Simulation summary

Calculations on an ordered monolayer of the carboxylic acid C8H8O2 (R-COOH → RCOO* + H*, R = benzyl, H* on a surface anion) on ZrO2(-111) (monoclinic, clean surface) (surface density 4.51 molecules per nm², 2 in each cell) with BEEF-vdW on rev-vdW-DF2 geometries (remark: this kind of calculation missed its lab check; such changes were mostly too negative) yield a change in work function on coating (the step in the vacuum level, with no band bending) of -0.64 eV.
With optB88-vdW on rev-vdW-DF2 geometries, we obtain for an ordered monolayer of the carboxylic acid C13H26O2 (R-COOH → RCOO* + ½ H2, R = dodecyl) on bare NiAl(110) (3.46 molecules per nm², 2 per cell) (remark: this kind of calculation missed its lab check; such changes were mostly too negative; noisy by about 0.05 eV) a change in work function on coating of -1.54 eV.
Calculations on an ordered monolayer of the phosphonic acid C6H7O3P (R-PO(OH)2 → RPO3H* + ½ H2, R = phenyl) on bare CoSi2(111), ending in a Si-Co-Si trilayer (4.1 molecules per nm², 2 per cell) with r²SCAN+rVV10 on rev-vdW-DF2 geometries (remark: this kind of calculation missed its lab check; such changes were mostly too negative; a proton has passed between the heads, so the equation gives their average form; includes a rearrangement of the surface) yield a change in work function on coating of -3.02 eV.
Calculations on an ordered monolayer of the thiol C6H5F9S (R-SH → RS* + H*, R = 1H,1H,2H,2H-perfluorohexyl, H* on a surface anion) on pristine (10-10) surface of wurtzite ZnO (surface density 2.39 molecules per nm², 2 in each cell) with optB88-vdW on rev-vdW-DF2 geometries (remark: this kind of calculation missed its lab check; such changes were mostly too negative) yield a change in work function on coating (the step in the vacuum level, with no band bending) of -0.06 eV.
Calculations on an ordered monolayer of the alkene C20H40 (Si-H* + R-CH=CH2 → Si-CH2CH2R*, R = octadecyl) on Si(110), with one H on each top Si atom (4.79 molecules per nm², 2 per cell) with rev-vdW-DF2 (remark: this kind of calculation missed its lab check; such changes were mostly too negative) yield a change in work function on coating (the step in the vacuum level, with no band bending) of -0.72 eV.
Calculations on an ordered monolayer of the carboxylic acid C3H6O2 (R-COOH → RCOO* + ½ H2, R = ethyl) on bare Ir(111) substrate (surface density 4.49 molecules per nm², 2 in each cell) with r²SCAN+rVV10 on rev-vdW-DF2 geometries (remark: this kind of calculation missed its lab check; such changes were mostly too negative) yield a change in work function on coating of -2.14 eV.
Calculations on an ordered monolayer of the carboxylic acid C7H5F9O2 (R-COOH → RCOO* + ½ H2, R = 1H,1H,2H,2H-perfluorohexyl) on bare (110) surface of RuAl (surface density 2.28 molecules per nm², 2 in each cell) with r²SCAN+rVV10 on rev-vdW-DF2 geometries (remark: this kind of calculation missed its lab check; r2SCAN+rVV10's magnetism here may be an artefact; such changes were mostly too negative) yield a change in work function on coating of -0.11 eV.
Calculations on an ordered monolayer of the sulfonic acid C6H6O3S (R-SO3H → RSO3* + H*, R = phenyl, H* on a surface anion) on pristine (1-102) face of the α polymorph of Al2O3 (surface density 4.11 molecules per nm², 2 in each cell) with rev-vdW-DF2 (remark: this kind of calculation missed its lab check; such changes were mostly too negative) yield a change in work function on coating (the step in the vacuum level, with no band bending) of -1.90 eV.
Calculations on an ordered monolayer of the carboxylic acid C12H22O2 (R-COOH → RCOO* + H*, R = undec-10-enyl, H* on a surface anion) on bare (10-10) surface of AlN (surface density 4.32 molecules per nm², 2 in each cell) with optB88-vdW on rev-vdW-DF2 geometries (remark: this kind of calculation missed its lab check; such changes were mostly too negative) yield a change in work function on coating (the step in the vacuum level, with no band bending) of -0.72 eV.
With r²SCAN+rVV10 on rev-vdW-DF2 geometries, we obtain for an ordered monolayer of the silanetriol C6H8O3Si (O-H* + R-Si(OH)3 → O-Si(OH)2R* + H2O, R = phenyl) on hydroxylated rutile SnO2(110), with 4.7 terminal OH and 4.7 bridging OH per nm² (3.11 molecules per nm², 2 per cell) (remark: this kind of calculation missed its lab check; sensitive to the slab's thickness; such changes were mostly too negative; the silanes aren't cross-linked; includes a rearrangement of the surface) a change in work function on coating (the step in the vacuum level, with no band bending) of 0.38 eV.
With rev-vdW-DF2, we obtain for an ordered monolayer of the phosphonic acid C10H6F17O3P (R-PO(OH)2 → RPO3H* + ½ H2, R = 1H,1H,2H,2H-perfluorodecyl) on bare θ-TaN(0001), ending in Ta (3.36 molecules per nm², 1 per cell) (remark: this kind of calculation missed its lab check; such changes were mostly too negative; a packing that reacted further is lower, so the layer may not last) a change in work function on coating of -2.51 eV.
With optB88-vdW on rev-vdW-DF2 geometries, we obtain for an ordered monolayer of the sulfonic acid C12H26O3S (R-SO3H → RSO3* + H*, R = dodecyl, H* on a surface anion) on bare tetragonal SrTiO3(001), SrO-ended (surface density 2.2 molecules per nm², 2 in each cell) (remark: this kind of calculation missed its lab check; such changes were mostly too negative) a change in work function on coating (the step in the vacuum level, with no band bending) of 0.90 eV.